First-principles data

[PBE0-D4//rev-vdW-DF2] bulk solid RhF₆, molecular crystal, space group Pnma, 4 formula units per primitive cell, hypothetical packing copied from the Ir analogue (remark: the same calculation in rev-vdW-DF2 missed its lab check on differences between like compounds; melting and decomposition are ignored): decimal logarithm of the saturated vapour pressure in Pa at -150 °C = -1.6, decimal logarithm of the saturated vapour pressure in Pa at -100 °C = 2.7, decimal logarithm of the saturated vapour pressure in Pa at -50 °C = 5.0, decimal logarithm of the saturated vapour pressure in Pa at 25 °C = 6.9, sublimation point at 1 Torr = 165 K
[RPBE//rev-vdW-DF2] SiF₃CH₃* dissociation into CH₃* and SiF₃* on Ru(0001) (remark: not checked against measurements): energy of reaction with all species adsorbed separately = -0.16 eV
[DFT (LDA)] tetragonal ZrO₂ in P42/nmc with Gd at 3.12% and Ga at 3.12% of the cation sites and O vacancies at 1.56% of the O sites for charge neutrality, stress-free, one quasi-random Zr30GdGaO63 cell (remark: the same calculation in r2SCAN+rVV10 missed its lab check): average low-frequency dielectric constant at constant strain = 36.3, lowest principal static dielectric constant at constant strain = 22.0, middle eigenvalue of the static dielectric tensor at fixed strain = 42.8, highest principal static relative permittivity at constant strain = 44.2
[r2SCAN on r2SCAN+rVV10 geometries] clean surface of InGaZnO₄ in the amorphous phase, F atom (in ClF2; bonded to Cl, and to In of the surface) of reacted ClF3 (split into ClF2 (on In and O) and F (on Zn)), coverage 0.86 per nm² (remark: one small patch, and a learned potential made the glass; other products may be lower; less sure, as electrons probably drifted into a level that the hole pulls down): q_Bader(F) with the core hole (hole charge included) = 0.01 e, screening electrons gained by the adsorbate with the core hole (Bader count, which overstates charge transfer) = 0.28
[harmonic transition-state theory on r2SCAN+rVV10//rev-vdW-DF2] surface reaction NH₃(ads) → NH₂(ads) + H(ads) on Ir(111) precovered with 1.9 ethylcyclopentadienyl groups per nm², 1.61 nm² cell (remark: the same calculation in rev-vdW-DF2 missed its lab check on clean surfaces' barriers; any barrier to entering the layer is left out): common logarithm of the reaction probability per surface collision from the gas phase at 300 °C, layer blocking not included = -3.7
[rev-vdW-DF2] the reaction Co(CH2CHCH2)(CO)* → Co(CO)* + CH2CHCH2* on Co/Si-terminated CoSi(100) precovered with 12.8 Si per nm², 1.17 nm² cell (remark: this method missed its lab check on clean surfaces' barriers; the surface itself rearranges; the layer rearranges into a higher form than its reference, and a lower one may exist): E_a from the adsorbed reactant = 0.96 eV, reverse barrier referenced to the products adsorbed separately = 1.70 eV, transition-state destabilisation relative to the clean surface, both energies referenced to the gas (positive = less stable) = 0.26 eV
[RPBE] α-titanium (P6₃/mmc), O diffusing interstitially, path: the lowest for long-range travel (remark: the same calculation in PBEsol missed its lab check): ΔP_min, lowest principal value of the transition-state elastic dipole tensor less the orientational average of the ground-state one (P > 0 for expansion) = 2.7 eV, middle eigenvalue of ΔP = P_saddle − ⟨P_ground state⟩, with ⟨ ⟩ the average over orientations (positive for lattice expansion) = 4.2 eV, largest principal value of the saddle-point elastic dipole tensor relative to the orientationally averaged ground-state dipole tensor (positive for lattice expansion) = 4.9 eV
[LC-ωPBE-D3(BJ)/SMD//B3LYP-D4] ethylenediamine-assisted hydrolysis of the Si–O bond in Si(OH)F₂-OSiH₃ (SiO₂ cluster model) in aqueous solution, 3 further explicit waters, etchant at 1 mol/L, associative path (remark: this method missed its lab check; the change with temperature is unreliable): log10 of the reaction rate per bond in 1/s from the Eyring equation at 80 °C with 1 M etchant = 6.0
[rev-vdW-DF2] reaction Ni(acac)* → Ni(CH3C(O)CHC(CH2)O)* + H* on Ni/Si-terminated NiSi(010) (axes b < a < c), acac: acetylacetonate (remark: this method puts whole depositions too far uphill): energy of reaction with all species adsorbed separately = -0.44 eV
[r2SCAN+rVV10 on rescaled PBEsol geometries] TiN (titanium mononitride) (Fm-3m), (221) face, unreconstructed, vicinal to N-ended (111), second lowest-energy edge termination in PBEsol at midway chemical potentials, whose least coordinated atom is N with 2 neighbours, with 0.33 more N atoms per period than the crystal and its terraces would have (remark: not checked against measurements; a single point with large forces left, so relaxing it would change the energy; may include a rearrangement that the flat terrace's cell can't make): surface energy γ (chemical potentials midway between the pure elements' limits) = 4.73 J/m^2
[DFT-PBEsol] CsCl-type nickel monoaluminide, In substitutional on Al (InAl) (remark: not checked against measurements): formation energy change ΔE_form for a -1.5% hydrostatic change in cell volume = 114 meV, formation energy change ΔE_form for a +1.5% hydrostatic change in cell volume = -109 meV, change in defect formation energy at -2% biaxial strain in the (001) plane = 106 meV, change in defect formation energy at +2% biaxial strain in the (001) plane = -100 meV, change in defect formation energy at -1% strain under uniaxial stress along [100] = 16 meV, change in defect formation energy at +1% strain under uniaxial stress along [100] = -16 meV
[PBE0-D3(BJ)//ωB97X-D3(BJ)] the gas-phase dissociative ionization e⁻ + GaMe(NMe2) → Ga(NMe2) + CH3⁺ + 2 e⁻ (remark: not checked against measurements): thermodynamic energy threshold E_thr at 0 K = 11.13 eV
[scalar-relativistic r2SCAN] an isolated pair of neutral K and Rb atoms, lowest electronic state found, relative to the separate atoms (remark: not checked against measurements): energy relative to the separated atoms at R = 2 Å = 5.616 eV, energy relative to the separated atoms at R = 2.2 Å = 3.058 eV, energy relative to the separated atoms at R = 2.4 Å = 1.710 eV, energy relative to the separated atoms at R = 2.6 Å = 0.967 eV, energy relative to the separated atoms at R = 2.8 Å = 0.521 eV, energy relative to the separated atoms at R = 3 Å = 0.226 eV
[transition-state theory on ωB97M-V//r2SCAN+rVV10] a-Si₃N₄ with 4.3 NH₂/nm² and 4.3 NH/nm², reaction N-H* + Ru(tmm)(CO)3 → N-Ru(CO)3(tmm·H)* (Ru(tmm)(CO)3 = tricarbonyl(trimethylenemethane)ruthenium) at a full inhibitor layer of benzotriazole (bound by benzotriazole + NH2* → C6H4N3* + NH3; 3.4 per nm²), 1.16 nm² cell, gas at 10 Pa (remark: not checked against measurements; a higher saddle may lie on the way; from a constrained structure, not a true saddle; its edge-sharing tetrahedra may be unusually reactive; one patch of a glass that a learned potential made; the slab has a lower form; the true top may be higher; with estimated vibrations): Arrhenius parameter E_a for the rate constant from the adsorbed state at 250 °C = 3.01 eV, log k (base 10, k in s⁻¹) for the surface reaction from the adsorbed state at 250 °C = -15.9, log10 of the reverse rate constant in s⁻¹ at 250 °C = 4.7, log10 of the forward rate per site in s⁻¹ at 250 °C, ignoring the reverse reaction = -23.7
[one-shot HSE06 on r2SCAN+rVV10 orbitals and geometries] free-standing (010) slab of polar orthorhombic (Pca21) HfO₂ with 3 cation layers, polar axis c, bare (remark: not checked against measurements; it may have no barrier to the lower form; only metastable): surface energy γ (mean of both faces) = 2.27 J/m^2, energy measured from that of the bulk P21/c monoclinic structure = 1315.2 meV per cation
[optB88-vdW//rev-vdW-DF2] Al(CH₃)₂Cl* + ScCl₃* -> Al(CH₃)₂Cl₂* + ScCl₂* on Al/Sc-terminated Al₃Sc (111) (remark: the same calculation in rev-vdW-DF2 missed its lab check; only an estimate, as no saddle converged): ΔE‡ from the separately adsorbed reactants = 1.06 eV
[optB88-vdW//rev-vdW-DF2] SiBr₂I adsorbed on C49 TiSi₂(021) with Si termination (a < c < b setting) (remark: the same calculation in rev-vdW-DF2 missed its lab check; the surface itself rearranges; a bond is so stretched that an adsorbate may be little more than its pieces; some starts fell apart, so it may be short-lived): E_f (vs. HBr(g), SiH₄(g), HI(g), H₂(g)) = -3.49 eV
[transition-state theory on rev-vdW-DF2//r2SCAN+rVV10] amorphous SiO₂ with 4.1 OH per 100 Å² of surface, reaction C5H9O2* + H* → tBuCOOH at a full inhibitor layer of pivalic acid (bound by tBuCOOH + OH* → C5H9O2* + H2O; 2.8 per nm²), 1.45 nm² cell (remark: r2SCAN+rVV10 missed its lab check on layers' densities and losses; an approximate top, which may be no true saddle; an unconfirmed saddle; one patch of a glass that a learned potential made; the loss may only thin the layer; the saddle covers only part of the step; the slab has a lower form; with estimated vibrations): log₁₀ of the net reaction rate per surface site (s⁻¹) at 150 °C, side reactions ignored = -1.3, log₁₀ of the net reaction rate per surface site (s⁻¹) at 250 °C, side reactions ignored = 2.4, log₁₀ of the net reaction rate per surface site (s⁻¹) at 350 °C, side reactions ignored = 4.7, log₁₀ of the net reaction rate per surface site (s⁻¹) at 450 °C, side reactions ignored = 6.0
[optB88-vdW on rev-vdW-DF2 geometries] unmodified molybdenum (110), ordered monolayer of the thiol C6H6S (R-SH → RS* + ½ H2, R = phenyl), 3.58 molecules per nm², 1 per cell (remark: this kind of calculation missed its lab check; such changes were mostly too negative; noisy by about 0.05 eV): ΔΦ = -1.11 eV
[r2SCAN molecular dynamics] initially clean Si(100)-p(2×2) (asymmetric dimers) with 3.4 HCl/nm² added, recoil ejection of SiCl from the surface, kick along the outward normal to the group SiCl as a whole, which has 3 Si-Si bonds to the surface and whose Si lies 1.95 Å below the highest atom, 1.18 nm² cell at 0 K, one trajectory after a recoil of 10.13 eV: rise in potential energy 9.46 fs into the simulation = 0.97 eV, rise in potential energy 19.58 fs into the simulation = 2.86 eV, rise in potential energy 32.64 fs into the simulation = 4.93 eV, rise in potential energy 47.73 fs into the simulation = 6.16 eV, rise in potential energy 65.33 fs into the simulation = 6.93 eV, rise in potential energy 85.13 fs into the simulation = 7.22 eV
[transition-state theory with Eckart tunneling on ωB97M-V//ωB97X-D3(BJ)] the gas-phase reaction Hf(CH3O)(MeCp)2(CH3) + Si(NH2)4 → Hf(NHSi(NH2)3)(MeCp)2(CH3) + CH3OH, second reactant: a molecular model of an amino group; surface modeled: silicon nitride (remark: not checked against measurements): log10 of the per-collision reaction probability at 100 °C in the high-pressure limit = -15.6, log10 of the per-collision reaction probability at 200 °C in the high-pressure limit = -13.9, log10 of the per-collision reaction probability at 300 °C in the high-pressure limit = -12.7, log10 of the per-collision reaction probability at 400 °C in the high-pressure limit = -11.9
[r2SCAN on r2SCAN+rVV10 geometries] hydroxylated α-Al2O3(0001), with 15.3 bridging OH per nm², surface Al atom (bonded to 5 O; 1.4 Å below the adsorbate-free surface's top heavy atom) beside intact adsorbed MoF6, coverage 0.73 per nm² (remark: a bond of the surface opens): ground-state Bader charge of Al = 2.50 e, q_Bader(Al) with the core hole (hole charge included) = 2.96 e
[DFT-r2SCAN] In-Ga-Zn oxide (amorphous, 4:2:3 metal atomic ratio), O atom (neighbours Zn at 2.00 Å (which has 5 O), In at 2.10 Å (5 O), In at 2.23 Å (5 O), In at 2.26 Å (6 O); 2.58 Å from the defect) at an O vacancy holding two H (charge 0; as two H on metals; the missing O was bonded to 3 In; nearest metals In at 2.0 Å, In at 2.2 Å, In at 2.3 Å, Ga at 3.0 Å and Zn at 3.1 Å) (remark: such values missed their lab check; a learned potential made the glass; the sign means little, as η is near 1): C_Q(¹⁷O) = -1.60 MHz, quadrupolar asymmetry = 0.89
[B3LYP-D4/C-PCM] intermediate in the aqueous oxidation of the Ge-Ge bond of Ge(GeH3)3-GeH3 (a cluster model of germanium) by HO2⁻, 3 further explicit waters, etchant at 1 mol/L, multistep oxidation; at this point: with the bond broken and nothing in its place: length of the Ge–Ge bond to the leaving group = 4.108 Å
[ωB97M-V/SMD//B3LYP-D4] aqueous oxidation of the Ge-Si bond of GeH2-Si on an edge of a ten-atom cage cut from silicon and capped with H, as on a (100) face, with Si elsewhere (a cluster model of SiGe) by HO2⁻, 3 further explicit waters, etchant at 1 mol/L, multistep oxidation (remark: this method missed its lab check): electronic energy of the reactant complex relative to the isolated reactants = -29.1 kJ mol⁻¹, electronic energy of the first transition state (Si-O bond formation) relative to the separated reactants = -22.9 kJ mol⁻¹, electronic energy of the intermediate relative to the separated reactants (with the bond whole) = -52.9 kJ/mol, electronic energy of the second transition state relative to the separated reactants (Ge-O forms, Ge-Si breaks and O-O breaks) = 6.4 kJ/mol, ΔE_el(separated reactants → product complex) = -445.6 kJ mol⁻¹
[r2SCAN+rVV10] one Mg atom on suspended single-layer 1H-WSe₂ with one O substituting for Se on the upper side, where it lands from below: Mg Bader charge = 0.38 e, Hirshfeld moment on Mg = 0.00 Bohr magnetons, total magnetization = 0 Bohr magnetons, nearest-neighbor Mg–Se distance = 3.17 Å
[r2SCAN+rVV10] a free-standing (100) film of 6 cation layers cut from monoclinic (P21/c) ZrO2, with 1 × (3 O replaced by 2 N) on each face per 28 Å² cell (remark: not checked against measurements): cation sublattice layer spacing L1–L2 (L1 at the surface, both faces averaged) = 2.075 Å, cation sublattice layer spacing L2–L3 (L1 at the surface, both faces averaged) = 2.808 Å, cation sublattice layer spacing L3–L4 (L1 at the surface, both faces averaged) = 2.255 Å
[r2SCAN+rVV10] a 6-atom W cluster on Cu(100), lowest heaped or upright form: min. d(W–W), intracluster = 2.38 Å, shortest adsorbate–Cu(surface) distance = 2.53 Å, Q_Bader of the cluster = 1.10 e, total Hirshfeld spin moment of the cluster = 0.0 Bohr magnetons, binding energy of the cluster to the surface, relative to the free cluster in the same frozen geometry (positive if bound) = 12.58 eV
[RPBE-D3//r2SCAN+rVV10] O₃ on dimer-reconstructed diamond(100) (2×1) with a single H on each dimer atom, coverage 0.99 per nm², intact (remark: not checked against measurements; the gap nearly closes, so it's sensitive to the cell and method): E_ads (negative for stable adsorption) = -0.40 eV
[LAK on r2SCAN geometries] amorphous In-Ga-Zn oxide (In:Ga:Zn = 3:1:2), O atom (neighbours Zn at 2.01 Å (which has 4 O), Zn at 2.04 Å (4 O), In at 2.12 Å (5 O), In at 2.26 Å (6 O); H at 2.17 Å; 2.17 Å from the defect) at interstitial H (charge 0; as H on metal; nearest metals Zn at 1.8 Å, In at 2.3 Å, In at 2.8 Å, Zn at 3.0 Å and Ga at 3.1 Å) (remark: a learned potential made the glass; the structure isn't a minimum in HSE06; this form is never the stable one in HSE06): s-orbital spin population in the atom's PAW sphere = 0.008 electrons, p-projected spin density integrated over the atomic PAW sphere = 0.160 electrons
[B2GP-PLYP-D3(BJ)//ωB97X-D3(BJ)] gas-phase ion-pair formation e⁻ + Sn(iPr)(NMe2)2 → Sn(iPr)(NMe2)⁺ + NMe2⁻ + e⁻ (remark: not checked against measurements): thermodynamic energy threshold E_thr at 0 K = 7.79 eV
[ωB97M-V//ωB97X-D3(BJ)] the gas-phase ion-pair formation e⁻ + TiF4(PMe3) → TiF3(PMe3)⁺ + F⁻ + e⁻ (remark: not checked against measurements): thermodynamic energy threshold E_thr at 0 K = 8.53 eV